Computed values

crystal & symmetry & system & method & remark & result \\
\hline
FrCs$_{3}$I$_{4}$ & Cmmm & - & PBEsol+SOC & doubtful: it includes the strain energy of another functional's geometry & formation energy -1.66 eV per atom \\
Mg$_{3}$MoAs$_{4}$ & Pmn2$_{1}$ & - & DFT (PBEsol) & - & m$_{e}$* 1.00 m₀ \\
GaAlN$_{2}$ & P3m1 & - & TM & - & average volume per atom 10.9 Å³ per atom \\
RuScK2O6 & Amm2 & - & MACE-MPA-0 (machine-learned potential) & - & B$_{0}$ 43 GPa \\
Hf$_{2}$ZrSSe$_{5}$ & Cm & (001) biaxial strain, ε = +1% & rVV10 & - & lowest optical-branch frequency at the BZ center (negative for an imaginary mode) 50.66 cm⁻¹ \\
Zn$_{6}$S$_{3}$Se$_{2}$Te & P3m1 & (0001) biaxial strain, ε = -0.75% & SevenNet-l3i5+D3(BJ) (machine-learned potential) & without LO-TO splitting & ω$_{max}$(Γ) 318 cm⁻¹ \\
TiRh$_{5}$ & Cmmm & at 5 GPa & DFT (LDA) & - & average volume per atom 13.2 Å³ per atom \\
AgCu & Pm-3m & - & DFT (r2SCAN) & - & formation energy 0.14 eV per atom \\